Simulation summary

| compound | theory | remark | shortest W-I distance (centre to ligand) [Å] | longest W-I distance (centre to ligand) [Å] | intrinsic atomic orbital charge on the central W [e] | Bader charge on the central W [e] | distance between the two central atoms [Å] |
|---|---|---|---|---|---|---|---|
| gaseous [WI5]2 | PBE0-D3(BJ) | a ground state's spin is unsure | 2.633 | 2.856 | 0.70 | 1.52 | 4.269 |